Formula & Space group & Functional & Density [g/cm³] & Average distance from each atom to its closest neighbor [angstrom] & Unit cell dimension a [angstrom] & Length of lattice vector b [angstrom] & Lattice parameter c [angstrom] & Mean first-shell distance ⟨R⟩ for the Sn site [angstrom] \\
\hline
CaFeSn$_{2}$ & Cmcm, orthorhombic & DFT (r2SCAN) & 5.605 & 2.751 & 4.754 & 17.29 & 4.806 & 2.671 \\